[rev-vdW-DF2] Ir(CH2CHCH2)2* + H* → Ir(CH2CHCH2)* + CH3CHCH2* step on the (111) surface of Ir (remark: the barrier may be far too high, as the path may not begin at the reactant's lowest pose): d_TS(Ir-C), breaking bond = 2.35 Å, d_TS(C-H), forming bond = 1.52 Å, imaginary frequency of the transition state (magnitude, rigid slab) = 806 cm^-1, net Bader charge of the adsorbate at the transition state = 0.11 e, ZPVE correction to the forward barrier height = 0.01 eV